Computed values

Ta-W-Co-Cu compound TaWCo3Cu in R3m by r2SCAN → density of states within about 0.2 eV of the Fermi level 0.918 states/eV per atom, spin polarisation near the Fermi level -10.15 %, largest spin moment on one atom 1.886 μB
Eu-Zn-Al compound Eu2Zn7Al in P-4m2 by r2SCAN (remark: doubtful) → density of states within about 0.2 eV of the Fermi level 0.929 states/eV per atom, spin polarisation near the Fermi level 46.93 %